| formula | space group | method | remark | mixing enthalpy with respect to P4/mmm Sr2CaSbBr3 and P4/mmm Sr2CaSbCl3 [meV per atom] |
|---|---|---|---|---|
| Sr2CaSbBrCl2 | P4/mmm | r2SCAN | doubtful: the cell and its end members may not have kept one structure | 0.847 |